Simulation summary

| formula | space group | system | functional | remark | surface energy σ [J m⁻²] |
|---|---|---|---|---|---|
| inverse perovskite Ba3GeO | Pnma | (001)-oriented surface, 11.2 Å film | DFT-HSE06 | - | 0.4 |
| Cu2 Li1 P2 Y1 | P-3m1 | (10-10)-oriented surface, 10.2 Å film | HISS | doubtful: it includes the strain energy of another functional's geometry | 1.6 |
| CV2 | Pbcn | (110) surface, 7.1 Å film | DFT-HSE06 | doubtful: it includes the strain energy of another functional's geometry | 3.4 |
| Ir5Pt | Cmmm | (100) surface, 7.7 Å film | MACE-MPA-0 (machine-learned potential) | - | 2.6 |
| Cu5 Mg1 | R32 | (10-10)-oriented surface, 6.5 Å film | r2SCAN+rVV10 | - | 1.8 |
| β-Mn-type Pd3Ag2S | - | (001)-oriented surface, 3.6 Å film | DFT-r2SCAN | - | 1.1 |
| Cu4 La3 Ru2 | C2/m | (001)-oriented surface, 8.0 Å film | r2SCAN+SOC | - | 1.0 |
| Au2 Sn1 Sr3 | P4/mmm | (101)-oriented surface, 7.2 Å film | SOGGA | doubtful: it includes the strain energy of another functional's geometry | 0.8 |
| S6 Y5 | C2/m | (010)-oriented surface, 17.3 Å film | MS1 | doubtful: it includes the strain energy of another functional's geometry | 1.4 |
| Cu3 In1 | P63/mmc | (0001)-oriented surface, 10.7 Å film | DFT-r2SCAN | - | 1.1 |
| Al3 As5 B1 Ga1 | Imm2 | (100)-oriented surface, 3.9 Å film | DFT-PBEsol | - | 0.6 |
| Cu3 Si1 | P63/mmc | (0001)-oriented surface, 4.1 Å film | DFT-r2SCAN | - | 1.3 |
| Ag2 W5 | C2/m | (110)-oriented surface, 8.7 Å film | PET-MAD-S 1.6 (machine-learned potential) | - | 2.8 |
| In2 O7 Ti2 | C2/m | (110)-oriented surface, 10.4 Å film | DFT-PBEsol | - | 1.0 |
| Cr2 N2 Ti1 W1 | P4mm | (110)-oriented surface, 4.1 Å film | DFT (LDA) | doubtful: it includes the strain energy of another functional's geometry | 2.3 |
| Cu3 O6 V1 | Cmc21 | (110)-oriented surface, 13.2 Å film | HSEsol | doubtful: it includes the strain energy of another functional's geometry | 0.7 |
| Al1 H1 P1 Rb1 | P63mc | (11-20)-oriented surface, 5.9 Å film | DFT-HSE06 | - | 0.5 |
| C2 Sc2 V1 | C2/c | (010)-oriented surface, 4.8 Å film | DFT-HSE06 | doubtful: it includes the strain energy of another functional's geometry | 2.2 |
| B2 P1 Sb1 | R3m | (11-20)-oriented surface, 3.5 Å film | DFT (LDA) | doubtful: it includes the strain energy of another functional's geometry | 1.1 |
| Pd3Zn2O8 | C2/m | (110) surface, 10.0 Å film | DFT-r2SCAN | - | 1.4 |
| Hf1 N2 Y1 | R-3m | (11-20)-oriented surface, 4.9 Å film | DFT-r2SCAN | - | 2.8 |
| AgCuS | Pnma | (100) surface, 7.9 Å film | PET-OMat-S (machine-learned potential) | - | 0.5 |
| orthorhombic Ti3Sn | - | (110)-oriented surface, 15.0 Å film | vdW-DF3-opt2 | doubtful: it includes the strain energy of another functional's geometry | 1.8 |
| Sr2YCu3O6 | P4/mmm | (101) surface, 3.6 Å film | DFT-HSE06 | doubtful: it includes the strain energy of another functional's geometry | 0.9 |
| Ge1 La1 Ti1 | P4/nmm | (100)-oriented surface, 4.1 Å film | DFT-r2SCAN | doubtful: it includes the strain energy of another functional's geometry | 1.2 |
| Ba2SrCl6 | Immm | (110) surface, 8.2 Å film | DFT-PBEsol | - | 0.2 |
| ordered Cd0.5Hg0.5S | Pna21 | (100)-oriented surface, 10.8 Å film | PET-MAD-S 1.6 (machine-learned potential) | - | 0.3 |
| La1 Pd2 Sc1 | P4/mmm | (110)-oriented surface, 9.5 Å film | DFT-PBEsol | - | 1.0 |
| Cu1 Ga1 Sn1 | R-3m | (10-11)-oriented surface, 11.0 Å film | DFT-r2SCAN | - | 0.8 |
| La2 Mg3 Sr1 | P4/mmm | (110)-oriented surface, 5.6 Å film | DFT-r2SCAN | - | 0.7 |
| IrIn2O6 | Pnnm | (001) surface, 13.1 Å film | r2SCAN+D3(BJ) | - | 1.7 |
| C1 Rh1 V2 | R3m | (11-20)-oriented surface, 4.3 Å film | MACE-MPA-0 (machine-learned potential) | - | 2.8 |